When K2TeS2 (Imm2) is calculated with r2SCAN, the volumetric mass density is 3.03 g/cm3, the energy relative to competing phases is 31 meV atom⁻¹ and the cohesive energy is 2.92 eV/atom.

When rhombohedral NdPrSb₂ (R3̄m, No. 166) is calculated with r2SCAN+rVV10, the volumetric mass density is 6.69 g/cm3, the energy relative to competing phases is 0 meV atom⁻¹ and the N(EF) is 0.12 per eV per atom.